Simulation summary

## LaF3(0001), reaction La(CH3COO)2* + F* + CH3COOH(g) → La(CH3COO)3* + HF(g) at a top La atom (originally bonded to 9 F), 1.33 nm² cell
HSE06-D3(BJ)//r²SCAN+rVV10 results
remark: not checked against measurements
ΔE of ligand uptake: -0.25 eV

## P-decorated (001) Σ5 twist GB in BCC Mo, substituting for Mo, 1.01 solute atoms per nm²
LAK + Landauer transport results
remark: the same calculation in r2SCAN missed its lab check on pure metals' clean boundaries; may not be converged
additional specific resistance due to the solute: 0.020 fΩ m²
specific resistance: 1.21 fΩ m²
average electron reflection coefficient: 59.1 %
areal Landauer conductance: 0.4894 ×10¹⁵ S/m²